Simulation summary

Within GGA-PBEsol, the band of the antisymmetric C-H stretch of CH3 bonded to Si (5 modes per cell) at the reacting site after the step O-H* + HfCl4 → O-HfCl3* + HCl on α-cristobalite SiO2(101) surface with 2.4 trimethylsiloxy and 2.4 OH groups per nm² (1.6 nm² per periodic cell) (remark: one of several forms of this termination; the product may have lower forms) is found to have an average length of the bonds undergoing the stretching vibration of 1.102 Å.